the aqueous cleavage of the Si-N bond of Si(OH)3-NH2 (a cluster model of silicon nitride) by HF2⁻, 1 further explicit water, etchant at 1 mol/L, associative path; LC-ωPBE-D3(BJ)/SMD//B3LYP-D4 (remark: this method missed its lab check; with so few waters the barrier may be far off; ωB97M-V's Si-N barriers are far below those from measured etch rates); Gibbs free energy barrier at 25 °C (largest rise from the reactants or any preceding minimum) 56.6 kJ mol⁻¹; lg(k/s⁻¹) per bond from Eyring theory at 25 °C and c(etchant) = 1 mol/L 2.9
oxidative attack of HO2⁻ on the Si–Si bond of the Si(SiH3)(OH)2–SiH3 cluster model of Si in water, 1 further explicit water, etchant at 1 mol/L, multistep oxidation; r²SCAN-D4/SMD//B3LYP-D4 (remark: this method missed its lab check; rough, as its top isn't a saddle; with so few waters the barrier may be far off); Gibbs free energy barrier at 25 °C (largest rise from the reactants or any preceding minimum) 27.3 kJ mol⁻¹; lg(k/s⁻¹) per bond from Eyring theory at 25 °C and c(etchant) = 1 mol/L 8.0
F⁻ attack on a SnF3-OSn(OH)3 cluster representing SnO2 with Sn–O bond rupture in aqueous medium, 3 further explicit waters, etchant at 1 mol/L, a path on which the metal first binds the new group; LC-ωPBE-D3(BJ)/SMD//B3LYP-D4 (remark: this method missed its lab check; rough, as its top isn't a saddle; the metal has fewer neighbors than in many solids, so may react far more easily than its film; the metal may hold too few waters; ωB97M-V's barriers on metals are below measured ones; forms with a further bridge, which can be much lower, were left out); Gibbs free energy barrier at 25 °C (largest rise from the reactants or any preceding minimum) 81.0 kJ mol⁻¹; lg(k/s⁻¹) per bond from Eyring theory at 25 °C and c(etchant) = 1 mol/L -1.4
the aqueous cleavage of the Hf-O bond of Hf(OSiH3)2(OH)-OSiH3 (a cluster model of a silicate of Hf) by HF, 3 further explicit waters, etchant at 1 mol/L, a path on which the metal first binds the new group; ωB97M-V/SMD//B3LYP-D4 (remark: this method missed its lab check; the metal has fewer neighbors than in many solids, so may react far more easily than its film; the metal may hold too few waters; ωB97M-V's barriers on metals are below measured ones; forms with a further bridge, which can be much lower, were left out); Gibbs free energy barrier at 25 °C (largest rise from the reactants or any preceding minimum) 60.3 kJ mol⁻¹; lg(k/s⁻¹) per bond from Eyring theory at 25 °C and c(etchant) = 1 mol/L 2.2
H2F3⁻ attack on Si(OH)2F-OH in aqueous solution with Si–O bond cleavage, 3 further explicit waters, etchant at 1 mol/L, associative path; ωB97M-V/C-PCM//B3LYP-D4 (remark: this method missed its lab check); Gibbs free energy barrier at 25 °C (largest rise from the reactants or any preceding minimum) 33.1 kJ mol⁻¹; lg(k/s⁻¹) per bond from Eyring theory at 25 °C and c(etchant) = 1 mol/L 7.0
the aqueous cleavage of the Ge-Si bond of GeH(SiH3)(OH)-SiH3 (a cluster model of SiGe) by water (helped by H3PO4), 3 further explicit waters, etchant at 1 mol/L, an alternative to the lowest path found, dissociative path; ωB97M-V/SMD//B3LYP-D4 (remark: this method missed its lab check; ωB97M-V's barriers for Ge and SiGe are far above those from measured etch rates); Gibbs free energy barrier at 25 °C (largest rise from the reactants or any preceding minimum) 192.8 kJ mol⁻¹
H3O⁺-promoted acid hydrolysis of the Si-F bond of the halogen-etched Si model cluster Si(SiH3)3-F in water, 4 further explicit waters, etchant at 1 mol/L, associative path; ωB97M-V/C-PCM//B3LYP-D4 (remark: this method missed its lab check; rough, as its top isn't a saddle; probably too high, as the hydronium must stay beside the bond); Gibbs free energy barrier at 25 °C (largest rise from the reactants or any preceding minimum) 87.8 kJ mol⁻¹; lg(k/s⁻¹) per bond from Eyring theory at 25 °C and c(etchant) = 1 mol/L -2.6
B-O bond cleavage in B(OH)2-OSi(OH)3 (a borosilicate glass cluster model) by F⁻ in aqueous solution, 4 further explicit waters, etchant at 1 mol/L, associative path; LC-ωPBE-D3(BJ)/SMD//B3LYP-D4 (remark: this method missed its lab check); Gibbs free energy barrier at 25 °C (largest rise from the reactants or any preceding minimum) 69.3 kJ mol⁻¹; lg(k/s⁻¹) per bond from Eyring theory at 25 °C and c(etchant) = 1 mol/L 0.7
OH⁻ attack on a Ge(SiH3)(OH)2-SiH3 cluster representing SiGe with Ge–Si bond rupture in aqueous medium, 2 further explicit waters, etchant at 1 mol/L, associative path; r²SCAN-D4/SMD//B3LYP-D4 (remark: this method missed its lab check; ωB97M-V's barriers for Ge and SiGe are far above those from measured etch rates); Gibbs free energy barrier at 25 °C (largest rise from the reactants or any preceding minimum) 60.4 kJ mol⁻¹; lg(k/s⁻¹) per bond from Eyring theory at 25 °C and c(etchant) = 1 mol/L 2.2
the aqueous cleavage of the Ga-N bond of GaCl2(H2O)-NHGa(OH)2(H2O) (a cluster model of GaN) by HF with H3O⁺, 3 further explicit waters, etchant at 1 mol/L, its parts already together, a path on which the metal first binds the new group; ωB97M-V/C-PCM//B3LYP-D4 (remark: this method missed its lab check; the metal has fewer neighbors than in many solids, so may react far more easily than its film; the metal may hold too few waters; ωB97M-V's barriers on metals are below measured ones; forms with a further bridge, which can be much lower, were left out); Gibbs free energy barrier at 25 °C (largest rise from the reactants or any preceding minimum) 51.6 kJ mol⁻¹; log10 of the Eyring rate constant per bond (s⁻¹) at 25 °C and 1 M preassociated etchant 3.7
H3PO4-promoted aqueous-phase hydrolysis of the Ge-Si linkage in the Ge(OH)3-SiH3 cluster representing SiGe, 3 further explicit waters, etchant at 1 mol/L, direct path with no adduct; PBE0-D3(BJ)/SMD//B3LYP-D4 (remark: this method missed its lab check; ωB97M-V's barriers for Ge and SiGe are far above those from measured etch rates); Gibbs free energy barrier at 25 °C (largest rise from the reactants or any preceding minimum) 171.9 kJ mol⁻¹; lg(k/s⁻¹) per bond from Eyring theory at 25 °C and c(etchant) = 1 mol/L -17.3
rupture of the Si–N bond of Si(NH2)(OH)2-NHSiH3 (a molecular model of silicon nitride) by the OH⁻ anion together with the N(CH3)4⁺ cation in water, 3 further explicit waters, etchant at 1 mol/L, its parts already together, an alternative to the lowest path found, associative path; ωB97M-V/C-PCM//B3LYP-D4 (remark: this method missed its lab check; ωB97M-V's Si-N barriers are far below those from measured etch rates); Gibbs free energy barrier at 25 °C (largest rise from the reactants or any preceding minimum) 66.2 kJ mol⁻¹
Ta–N bond scission in TaO(OH)2-NHTaO(OH)2 (oxidized Ta nitride surface cluster) by aqueous H2O2 with retention of the O–O bond, 3 further explicit waters, etchant at 1 mol/L, a path on which the metal first binds the new group; ωB97M-V/SMD//B3LYP-D4 (remark: this method missed its lab check; the metal has fewer neighbors than in many solids, so may react far more easily than its film; the metal may hold too few waters; ωB97M-V's barriers on metals are below measured ones; forms with a further bridge, which can be much lower, were left out); Gibbs free energy barrier at 25 °C (largest rise from the reactants or any preceding minimum) 43.0 kJ mol⁻¹; lg(k/s⁻¹) per bond from Eyring theory at 25 °C and c(etchant) = 1 mol/L 5.3
Si(SiH3)3-SiH3 + HF2⁻ + NH4⁺ (aqueous Si–Si cleavage, Si cluster model), 3 further explicit waters, etchant at 1 mol/L, its parts already together, direct path with no adduct; ωB97M-V/SMD//B3LYP-D4 (remark: this method missed its lab check); Gibbs free energy barrier at 25 °C (largest rise from the reactants or any preceding minimum) 135.7 kJ mol⁻¹; log10 of the Eyring rate constant per bond (s⁻¹) at 25 °C and 1 M preassociated etchant -11.0
aqueous-phase scission of the aluminum–phosphorus bond in Al(OH)2(H2O)-PH2 (a molecular model for AlP) by HF, 3 further explicit waters, etchant at 1 mol/L, a path on which the metal first binds the new group; LC-ωPBE-D3(BJ)/SMD//B3LYP-D4 (remark: this method missed its lab check; the metal has fewer neighbors than in many solids, so may react far more easily than its film; the metal may hold too few waters; ωB97M-V's barriers on metals are below measured ones); Gibbs free energy barrier at 25 °C (largest rise from the reactants or any preceding minimum) 36.9 kJ mol⁻¹; lg(k/s⁻¹) per bond from Eyring theory at 25 °C and c(etchant) = 1 mol/L 6.3
breaking of the Si-O bond of Si(OH)F2-OH with HF as the aqueous etchant, 3 further explicit waters, etchant at 1 mol/L, an alternative to the lowest path found, associative path; ωB97M-V/C-PCM//B3LYP-D4 (remark: this method missed its lab check; the vibrations don't confirm a saddle); Gibbs free energy barrier at 25 °C (largest rise from the reactants or any preceding minimum) 43.9 kJ mol⁻¹
aqueous cleavage of the Si-Si bond of SiH-Si at a corner of a ten-atom cage cut from silicon and capped with H, as on a (111) face (a cluster model of silicon) by F⁻ with NH4⁺, 3 further explicit waters, etchant at 1 mol/L, its parts already together, direct path with no adduct; LC-ωPBE-D3(BJ)/SMD//B3LYP-D4 (remark: this method missed its lab check; rough, as its top isn't a saddle; B3LYP-D4 and ωB97M-V disagree, so the saddle may be misplaced); Gibbs free energy barrier at 25 °C (largest rise from the reactants or any preceding minimum) 138.1 kJ mol⁻¹; log10 of the Eyring rate constant per bond (s⁻¹) at 25 °C and 1 M preassociated etchant -11.4
In–O bond cleavage in InF2(H2O)-OIn(OH)2(H2O) (a cluster model of In2O3) by HF together with H3O⁺ in aqueous solution, 3 further explicit waters, etchant at 1 mol/L, its parts already together, a path on which the metal first binds the new group; r²SCAN-D4/SMD//B3LYP-D4 (remark: this method missed its lab check; the metal has fewer neighbors than in many solids, so may react far more easily than its film; the metal may hold too few waters; ωB97M-V's barriers on metals are below measured ones; forms with a further bridge, which can be much lower, were left out); Gibbs free energy barrier at 25 °C (largest rise from the reactants or any preceding minimum) 49.0 kJ mol⁻¹; log10 of the Eyring rate constant per bond (s⁻¹) at 25 °C and 1 M preassociated etchant 4.2
aqueous cleavage of the Si-O bond of Si(C(CH3)3)(OH)2-OSiH3 (a cluster model of a low-k film or a silane's monolayer) by water, 3 further explicit waters, in pure water, associative path; ωB97M-V/C-PCM//B3LYP-D4 (remark: this method missed its lab check); Gibbs free energy barrier at 25 °C (largest rise from the reactants or any preceding minimum) 125.5 kJ mol⁻¹; log₁₀(k_TST/s⁻¹) per bond (pure H₂O, 25 °C) -9.2
aqueous-phase oxidation of the Ge-Ge bond of GeH(GeH3)(OH)-GeH3 (Ge cluster model) by H2O2 + NH3, 3 further explicit waters, etchant at 1 mol/L, its parts already together, one-step oxidation; PBE0-D3(BJ)/SMD//B3LYP-D4 (remark: this method missed its lab check; ωB97M-V's barriers for Ge and SiGe are far above those from measured etch rates); Gibbs free energy barrier at 25 °C (largest rise from the reactants or any preceding minimum) 99.1 kJ mol⁻¹; log10 of the Eyring rate constant per bond (s⁻¹) at 25 °C and 1 M preassociated etchant -4.6
aqueous oxidation of the Si-H bond of SiH2(CH3)-H (a cluster model of hydrogen-rich SiC or SiCO) by H2O2, 3 further explicit waters, etchant at 1 mol/L, one-step oxidation; DLPNO-CCSD(T)/CBS//B3LYP-D4 plus ωB97M-V/SMD solvation (remark: this method missed its lab check); Gibbs free energy barrier at 25 °C (largest rise from the reactants or any preceding minimum) 147.5 kJ mol⁻¹; lg(k/s⁻¹) per bond from Eyring theory at 25 °C and c(etchant) = 1 mol/L -13.0
aqueous-phase scission of the silicon–oxygen bond in Si(OH)3-OSi(OH)3 (a molecular model for SiO2) by H3PO4, no further explicit waters, etchant at 1 mol/L, associative path; PBE0-D3(BJ)/SMD//B3LYP-D4 (remark: this method missed its lab check); Gibbs free energy barrier at 25 °C (largest rise from the reactants or any preceding minimum) 84.3 kJ mol⁻¹; lg(k/s⁻¹) per bond from Eyring theory at 25 °C and c(etchant) = 1 mol/L -2.0
rupture of the Si–N bond of Si(NH2)2(OH)-N(SiH3)2 (a molecular model of silicon nitride) by the OH⁻ anion together with the N(CH3)4⁺ cation in water, 3 further explicit waters, etchant at 1 mol/L, its parts already together, associative path; ωB97M-V/C-PCM//B3LYP-D4 (remark: this method missed its lab check; ωB97M-V's Si-N barriers are far below those from measured etch rates); Gibbs free energy barrier at 25 °C (largest rise from the reactants or any preceding minimum) 58.8 kJ mol⁻¹; log10 of the Eyring rate constant per bond (s⁻¹) at 25 °C and 1 M preassociated etchant 2.5
aqueous cleavage of the B-O bond of B(OH)F-OSi(OH)3 (a cluster model of borosilicate glass) by F⁻ with NH4⁺, 3 further explicit waters, etchant at 1 mol/L, its parts already together, associative path; ωB97M-V/C-PCM//B3LYP-D4 (remark: this method missed its lab check; rough, as its top isn't a saddle); Gibbs free energy barrier at 25 °C (largest rise from the reactants or any preceding minimum) 81.0 kJ mol⁻¹; log10 of the Eyring rate constant per bond (s⁻¹) at 25 °C and 1 M preassociated etchant -1.4